Calculated properties

rVV10 run on trigonal AlPSiS (space group P3m1, #156), 2D slab, 3 layers finished: cleavage energy = 0.37 J/m2